Task: estimate the DFT-LDA result for tetragonal WMo2Ta in P4/mmm (remark: without LO-TO splitting).
Answer: highest-frequency Γ mode without LO–TO splitting 266 1/cm

Task: estimate the DFT (PBEsol) result for hexagonal CaAuAs in P63mc (remark: without LO-TO splitting).
Answer: highest-frequency Γ mode without LO–TO splitting 224 1/cm

Q: What does DFT (PBEsol) give for tetragonal BaMgGaSn2 in I-4m2 (remark: without LO-TO splitting)?
A: The highest-frequency Γ mode without LO–TO splitting is 220 1/cm.

Q: What does HSE06 hybrid DFT give for NiAl in P213 (remark: without LO-TO splitting)?
A: The highest-frequency Γ mode without LO–TO splitting is 389 1/cm.

Q: What does DFT (PBEsol) give for monoclinic CdHgVO4 in Cm (remark: without LO-TO splitting)?
A: The highest-frequency Γ mode without LO–TO splitting is 820 1/cm.

Task: estimate the DFT (PBEsol) result for rhombohedral CaY2SnO6 in R3 (ε_biax = +1.5% in the (10-10) plane) (remark: without LO-TO splitting).
Answer: highest-frequency Γ mode without LO–TO splitting 574 1/cm

Task: estimate the DFT (PBEsol) result for rhombohedral CdHg2Zn2Se5 in R3m (ε_biax = +1.2% in the (0001) plane) (remark: without LO-TO splitting).
Answer: highest-frequency Γ mode without LO–TO splitting 219 1/cm

Q: What does HSE06 hybrid DFT give for Nb4B2SnTe in P-6m2 (remark: without LO-TO splitting)?
A: The highest-frequency Γ mode without LO–TO splitting is 644 1/cm.